{"formula": "Cu2In3Y3 (10-10)", "sg": "P-62m, no. 189", "case": "t_film = 6.5 Å", "xc": "DFT (r2SCAN)", "mean distance to the nearest neighbour [Å]": 2.802, "distance between the film's outermost nuclei [Å]": 4.960, "shortest distance between two atoms [Å]": 2.694}
{"formula": "Pb4Th5", "sg": "P63/mcm, no. 193", "case": "substitutional Bi on the Pb site (BiPb) (8-fold site), 1 of 16 replaced", "xc": "r²SCAN+SOC", "density of states within about 0.4 eV of the Fermi level [states/eV per atom]": 0.737}
{"formula": "Co2Fe3Pt", "sg": "P-3m1, no. 164", "xc": "hybrid DFT (HSE06)", "remark": "doubtful: it includes the strain energy of another functional's geometry", "energy of formation [eV/atom]": -0.38}
{"formula": "ordered HfPdCuIn0.5Ga0.5", "sg": "P-4m2, no. 115", "case": "neutral N in an interstitial position (N(i)), 32-atom supercell", "xc": "HSEsol", "density of states within about 0.4 eV of the Fermi level [states/eV per atom]": 0.249}
{"formula": "Bi2Se3", "sg": "P-1", "case": "neutral Se vacancy (4-fold site), 30-atom cell, Bi-rich", "xc": "SevenNet-l3i5 (machine-learned potential)", "defect formation energy [eV]": 0.70}
{"formula": "AlCoMn2", "sg": "F-43m, no. 216", "case": "substitutional Pb on the Al site (PbAl), 1 of 8 replaced", "xc": "DFT (r2SCAN)", "remark": "doubtful: the run may have ended in a false, metastable or unconverged electronic or spin state", "substitution energy [eV]": 1.99}
{"formula": "Br4PdTl2", "sg": "P4/mmm, no. 123", "xc": "hybrid DFT (HSE06)", "remark": "doubtful", "calculated widest gap near the Fermi level [eV]": 1.672}
{"formula": "Co5Cu2Ni", "sg": "Pmm2, no. 25", "xc": "DFT (r2SCAN)", "lattice constant a [Å]": 2.482, "lattice constant b [Å]": 8.203, "lattice constant c [Å]": 4.293}
{"formula": "La4Ni3Sb8", "sg": "P-4m2, no. 115", "case": "substitutional Bi on the Sb site (BiSb) (site 3 of 4), 12.5% Bi doping", "xc": "DFT (r2SCAN)", "lattice constant a [Å]": 4.441, "lattice constant c [Å]": 20.02, "mean distance from the doped site to its 2 nearest neighbours [Å]": 2.560, "change in volume per atom [%]": 0.838}
{"formula": "UOSe", "sg": "P4/nmm", "xc": "DFT (r2SCAN)", "remark": "doubtful: the run may have ended in a false, metastable or unconverged electronic or spin state", "density of states within about 0.4 eV of the Fermi level [states/eV per atom]": 1.675, "spin polarisation near the Fermi level [%]": 99.24}
{"formula": "Ge4Ta3Zr2", "sg": "P21/c, no. 14", "xc": "r²SCAN+SOC", "remark": "doubtful: it includes the strain energy of another functional's geometry", "energy of formation [eV/atom]": -0.68}
{"formula": "CdIn2O4", "sg": "I41/amd, no. 141", "case": "substitutional Be on the In site (BeIn), 1 of 8 replaced", "xc": "DFT (r2SCAN)", "net spin moment of the cell [μB]": 1, "largest spin moment on one atom [μB]": 0.352}